Computed values

At the MACE-MPA-0 (machine-learned potential) level, Nb3Al intermetallic [P4/mmm] shows an elastic stiffness c44 of 55.56 GPa, a Poisson's ratio (Voigt–Reuss–Hill average) of 0.337, a polycrystalline longitudinal elastic wave velocity vl of 5.736 km/s, a polycrystalline shear wave velocity of 2.847 km/s and a Debye characteristic temperature from elastic data of 366.2 K. In experiments on Nb3Al (Pm-3n), the Debye temperature is 290 K. In experiments on Nb3Al (phase not stated), the longitudinal speed of sound is 5.64 km/s (polycrystal, 4.2 K).